Calculated properties

- Ir diffusion along the Σ5(210)[001] STGB in fcc Rh: DFT (PBEsol) (remark: the same calculation in r2SCAN missed its lab check) activation energy for migration of the Ir–vacancy pair on Rh sites along [1-20] 1.49 eV, diffusion barrier of the Ir interstitial or interstitialcy along [001] 1.11 eV, diffusion barrier of the Ir interstitial or interstitialcy along [1-20] 1.43 eV
- elementary step Al(CH3)3* → Al(CH3)2* + CH3* on Al3Sc(111) (Al/Sc termination) precovered with 7.7 Br per nm², 1.16 nm² cell: RPBE//rev-vdW-DF2 (remark: it binds differently on the clean surface) transition-state energy relative to that on the clean surface, both referenced to the gas phase 2.93 eV
- the gas-phase dissociative electron attachment e⁻ + GaMe3(NHMe2) → GaMe2(NHMe2) + CH3⁻: CCSD(T)//ωB97X-D3(BJ) (remark: not checked against measurements) thermochemical reaction threshold ΔE(0 K) 3.34 eV
- Cu substituting for Si at the Σ3 (112)[1-10] symmetric tilt grain boundary in fluorite CoSi2, one solute atom per 1.04 nm²: r2SCAN meta-GGA (remark: not checked against measurements; the fracture surfaces are metastable) change in Griffith work of interfacial separation per solute atom (Rice-Wang, negative if embrittling), solute at the energetically preferred site on either fracture surface -0.16 eV, change in the Griffith work of interfacial separation due to the solute (most stable site on either fracture surface) -0.02 J m-2, ΔE_seg,surf vs substitutional site in bulk CoSi2, most stable site on either fracture surface, negative if bound -1.36 eV
- a free-standing (001) film of 6 cation layers cut from antipolar orthorhombic (Pbca) ZrO2, indexed on a 10.1 × 5.3 × 5.1 Å cell, with 2 HF taken up on each face per 53 Å² cell: LDA on r2SCAN+rVV10 geometries (remark: not checked against measurements; the bare film is only metastable) binding energy per adsorbed HF relative to the pristine film (negative for favorable binding) -2.863 eV
- [Ag(C10H12N2O8)(H2O)]³⁻ anion in water, roughly trigonal bipyramidal, singlet, ligand bound by 2 amine N and 2 carboxyl O; ligand, in any protonation state: ethylenediaminetetraacetate: ωB97M-V/SMD//B3LYP-D4 with no outer waters highest occupied MO energy -7.961 eV, ε_LUMO (orbital may be diffuse) 0.935 eV, ΔG_solv (implicit solvent) -1424.9 kJ/mol, dipole moment about the center of mass 10.56 D
- Mo3Si (molybdenum silicide) [Pm-3n, no. 223], freestanding 0.64-nm-diameter nanowire oriented along the [110] direction, 15 atoms per repeat, as Mo11Si4: PBEsol on rescaled r2SCAN geometries (remark: functionals differ widely on its moments; its moments gain little, and may vanish with more k-points) electronic density of states at the Fermi energy, N(EF) 1.01 states/(eV atom)
- RuOF4* → RuF4* + O* on Ru(0001) already carrying 23.6 × 10¹⁴ B adatoms/cm², 1.02 nm² cell: RPBE//rev-vdW-DF2 (remark: the layer has a lower arrangement that the search missed; the surface itself rearranges; the layer rearranges into a higher form than its reference, and a lower one may exist; the search may have missed a lower arrangement of the layer; further bonds break past the saddle) transition-state energy referenced to the vapor-phase reactant -3.61 eV
- HfZrO4 [Pc], F on O's site next to Y on Zr's site, polar orthorhombic phase, Hf and Zr in alternate (001) planes, charge -1, spin 1/2, on the O site with 1 Hf and 2 Zr at a mean 2.11 Å, about C1 symmetry, nucleus: Zr with 7 O at 2.07 to 2.22 Å, 3.33 Å from the atom with the most spin: r2SCAN on HSE06 geometries (remark: not checked against measurements; this charge is never the stable one; the sign means little, as η is near 1) CQ(⁹¹Zr) 12.0 MHz
- clean (111) surface of aluminum, band of the bend of CH bonded to two C and Ru (mixed with the bend of CH bonded to two C; the 2nd highest in wavenumber of 6 such; one mode per cell) at the reacting site after the step RuCp2 → Ru(C5H5)* + C5H5*, 1.1 nm² cell: rev-vdW-DF2 (remark: not checked against measurements; the product may have lower forms) IR intensity per cell with the field normal to the surface 0.0 km/mol
- non-crystalline Ga-Zn oxide of metal composition Ga:Zn = 1:2, O atom (of those within 4 Å) whose 1s level changes most at an O vacancy (charge +2): LAK with a full core hole on r2SCAN geometries (remark: such values missed their lab check; a learned potential made the glass; most sites include a lasting rearrangement of the glass) center of gravity of the O K-edge absorption between 528 and 548 eV, averaged over the 5 sites with 2 Ga and 1 Zn nearest neighbors (1 eV broadening, calibrated against the experimental ZnO peak) 538.65 eV, center of gravity of the O K-edge absorption between 528 and 548 eV, averaged over the 4 sites with 2 Ga and 2 Zn nearest neighbors (1 eV broadening, calibrated against the experimental ZnO peak) 538.62 eV, center of gravity of the O K-edge absorption between 528 and 548 eV, averaged over the 6 sites with 1 Ga and 2 Zn nearest neighbors (1 eV broadening, calibrated against the experimental ZnO peak) 538.47 eV, center of gravity of the O K-edge absorption between 528 and 548 eV, averaged over the 10 sites with 1 Ga and 3 Zn nearest neighbors (1 eV broadening, calibrated against the experimental ZnO peak) 538.45 eV, mean change in the oxygen K-edge X-ray absorption onset energy of the same atom on introducing the defect (31 sites) -0.14 eV, O K-edge absorption onset shift relative to the same atom without the defect, minimum over 31 sites -1.32 eV
- a-SiO2 with OH coverage of 4.1 nm⁻², Zn atom (bonded to 3 O of the surface) of the adsorbed product of the step O-H* + O-ZnMe* → (O)2Zn* + CH4 (earlier: ZnMe2 binds at O-H and loses Me as CH4), coverage 0.69 per nm²: r2SCAN on r2SCAN+rVV10 geometries (remark: one small patch, and a learned potential made the glass; the surface is metastable, as it has a lower form; the product may have lower forms) ground-state q_Bader(Zn) 1.32 e, Bader charge of Zn with the core hole (hole charge included) 1.95 e, increase in the adsorbate's Bader electron population with the core hole (an overestimate of the charge transfer) 0.37
- Ta2AlC (tantalum aluminum carbide) [P6_3/mmc, no. 194], Si diffusion via vacancies, on Al's site, paired with a vacancy of Al: optB86b-vdW on r2SCAN geometries (remark: the same calculation in r2SCAN missed its lab check; diffusion in real samples may be far faster) Ea for diffusion, equilibrium cv, vs. bulk Al 3.44 eV
- 2H-WSe2 [P6_3/mmc, no. 194], Cl_{Se}–O_{Se} complex, 2H polytype, at the measured lattice, charge +1, C3v symmetry, local vibrational mode: the 2nd highest of 4, 2-fold degenerate: HSE06 hybrid DFT harmonic vibrational frequency 514 1/cm
- Co 4-mer on Si(111) with a complete CH3 termination of one CH3 on every top Si atom, lowest form found, unreacted with the surface: DFT (PBEsol) (remark: the same calculation in r2SCAN+rVV10 missed its lab check; may include a change of the surface itself; an atom lies within the surface; the lowest form lies wholly beneath the top layer; a cluster reacted with the surface in this method; its magnetic state differs between methods; the flat form isn't level) cluster binding energy per atom vs. separated adatoms on the surface (positive = bound) 0.69 eV, detachment energy of one atom to an isolated adatom 1.33 eV, energy per metal atom referenced to the bulk phase of the metal 0.49 eV, Eb/n relative to isolated gas-phase atoms (positive = bound) 5.33 eV, splitting energy into 2-atom + 2-atom adsorbed clusters 1.84 eV
- TS of the ligand exchange ZrF4(g) + BCl3(g) → ZrClF3(g) + BCl2F(g), singlet path, step 2 of 2: ωB97X-D3(BJ) absolute value of the imaginary frequency 77 1/cm, Hirshfeld fragment charge (first reactant) 0.06 e